Simulation summary

| formula | space group | system | functional | remark | surface energy σ [J m-2] |
|---|---|---|---|---|---|
| CoCuAl (100) | P21/m | 11.5 Å slab | HSE06 | doubtful: it includes the strain energy of another functional's geometry | 1.77 |
| LiCaAs (001) | Pnma | 15.7 Å slab | HSE06 | - | 0.85 |
| B2 ScPt | Pm-3m | (110) surface, 9.2 Å film | HSE06 | doubtful: it includes the strain energy of another functional's geometry | 1.25 |
| Cu2ZnSiO4 (010) | C2/m | 5.6 Å slab | SevenNet-0+D3(BJ) (machine-learned potential) | - | 0.77 |
| SrNi5P2 (100) | Immm | 9.1 Å slab | optPBE-vdW | doubtful: it includes the strain energy of another functional's geometry | 1.23 |
| W2Pt3Pd | Pmm2 | (110) surface, 6.8 Å film | mBEEF | doubtful: it includes the strain energy of another functional's geometry | 2.13 |
| CaNi4Sn6 (001) | I-42m | 9.4 Å slab | SOGGA | doubtful: it includes the strain energy of another functional's geometry | 0.79 |
| MgYbGa4 (11-20) | P-6m2 | 8.7 Å slab | HSE12s | doubtful: it includes the strain energy of another functional's geometry | 0.94 |
| AlTiSiN (11-20) | P63mc | 4.2 Å slab | HSE06 | doubtful: it includes the strain energy of another functional's geometry | 0.82 |
| In2Te | Cmcm | (010) surface, 12.9 Å film | r2SCAN | - | 0.34 |
| Ag3Cu | P4/nmm | (100) surface, 7.1 Å film | r²SCAN+D3(BJ)-ATM | - | 1.39 |
| RuNi4 (110) | I4/m | 7.9 Å slab | PET-OMat-S (machine-learned potential) | - | 2.40 |
| fluorite-type TiH2 (111) | - | 15.2 Å slab | PBEsol | - | 1.53 |
| TaNbWRu (110) | F-43m | 6.7 Å slab | PET-MAD-S 1.6 (machine-learned potential) | - | 2.95 |
| Cu2SnS3 (100) | Cmc21 | 5.7 Å slab | PBEsol | - | 0.32 |
| MgYAlGe2 (11-20) | P3m1 | 4.2 Å slab | r2SCAN | - | 0.99 |